r²SCAN+rVV10//rev-vdW-DF2 predicts that Ni(PF$_3$)$_4$ on Ni/Si-terminated NiSi(111) in the presence of preadsorbed iodine (3.9 × 10¹⁴ atoms/cm²) (cell cross-section 1.54 nm^2) (remark: the same calculation in rev-vdW-DF2 missed its lab check on clean surfaces) has an adsorption energy (negative if bound) of -0.66 eV and a change in adsorption energy from the clean surface (positive if weaker) of -0.03 eV.
optB88-vdW//rev-vdW-DF2 predicts that Ir(hfac)(CO)2 adsorbed on Ir(211) precovered with 2.2 Si per nm² (1.82 nm² cell, hfac: hexafluoroacetylacetonate) (remark: the same calculation in rev-vdW-DF2 missed its lab check on clean surfaces) has an adsorption energy (negative if bound) of -3.41 eV.
r²SCAN+rVV10//rev-vdW-DF2 gives AlI$_3$* on Al/Rh-terminated RhAl(110) precovered with 3.0 CH$_2$CHCH$_2$/nm² (cell cross-section 1.01 nm^2) (remark: the same calculation in rev-vdW-DF2 missed its lab check on clean surfaces) an adsorption energy (negative if bound) of -2.65 eV.
RPBE//rev-vdW-DF2 predicts that Si$_2$H$_6$ on Si-terminated NiSi$_2$(111) with a preadsorbed CH$_2$CHCH$_2$ density of 5.2 × 10¹⁴ cm⁻² (cell cross-section 1.15 nm^2) (remark: the same calculation in rev-vdW-DF2 missed its lab check on clean surfaces; the surface itself rearranges; the layer rearranges into a lower form than its reference; the search may have missed a lower arrangement of the layer) has an adsorption energy (negative if bound) of 0.23 eV and a change in adsorption energy from the clean surface (positive if weaker) of 0.03 eV.
r²SCAN+rVV10//rev-vdW-DF2 gives Rh(acac)(cod) adsorbed on Rh(111) precovered with 7.6 O per nm² (1.57 nm² cell, acac: acetylacetonate, cod: 1,5-cyclooctadiene) (remark: the same calculation in rev-vdW-DF2 missed its lab check on clean surfaces; the layer rearranges into a higher form than its reference, and a lower one may exist; the layer has a lower arrangement that the search missed; the search may have missed a lower arrangement of the layer; the slab's lower magnetic state isn't used) an adsorption energy (negative if bound) of -2.30 eV and a change in adsorption energy from the clean surface (positive if weaker) of 1.08 eV.
rev-vdW-DF2 gives further F atom added to Ru(0001) with an existing F coverage of 11.8 atoms nm⁻² (cell cross-section 1.02 nm^2) (remark: this method missed its lab check on clean surfaces) an adsorption energy (negative if bound) of -3.36 eV and a change in adsorption energy from the clean surface (positive if weaker) of 0.92 eV.
RPBE//rev-vdW-DF2 predicts that CH$_3$CH$_2$I adsorbed on Mo(110) already carrying 10.7 CO adsorbates per square nanometre (cell cross-section 1.12 nm^2) (remark: the same calculation in rev-vdW-DF2 missed its lab check on clean surfaces) has an adsorption energy (negative if bound) of 1.27 eV and a change in adsorption energy from the clean surface (positive if weaker) of 1.83 eV.
r²SCAN+rVV10 gives WCl5 adsorbed on fluorinated monoclinic ZrO2(-111), with 18.0 F per nm² (coverage 0.75 per nm², intact) (remark: not checked against measurements; the surface is metastable, as it has a lower form; a bond of the surface opens) an adsorption energy (negative if bound) of -1.03 eV.
HSE06-D3//r²SCAN+rVV10 predicts that SiMe3(NMe2) adsorbed on α-cristobalite SiO2(101) with 4.9 Si-H per nm² (adsorbed without dissociation, 0.61/nm²) (remark: not checked against measurements) has an adsorption energy (negative if bound) of -0.52 eV.
r²SCAN+rVV10//rev-vdW-DF2 gives SiH$_3$I on the Co/Si-terminated (110) surface of CoSi$_2$ (remark: the same calculation in rev-vdW-DF2 missed its lab check) an adsorption energy (negative if bound) of -1.72 eV and a formation energy (against SiH4(g), HI(g) and H2(g)) of -2.41 eV.
rev-vdW-DF2//r²SCAN+rVV10 gives ZrCl$_4$ adsorbed on GaN(10$\bar{1}$0) with one OH on each top Ga and one H on each top N (adsorbed without dissociation, 1.01/nm²) (remark: not checked against measurements) an adsorption energy (negative if bound) of -2.11 eV.
rev-vdW-DF2//r²SCAN+rVV10 predicts that hydroxylated bixbyite In$_2$O$_3$(111) (3.4 bridging OH per nm²) with adsorbed BF$_3$ (adsorbed without dissociation, 0.56/nm²) (remark: not checked against measurements) has an adsorption energy (negative if bound) of -1.77 eV.